First-principles data

Crystal  Functional  Remark  Work of separation [J/m²]
film of Ag(111) on Ca$_2$GeO$_4$(010), fit 2  r2SCAN+rVV10  this method failed a lab check: work of separation  0.655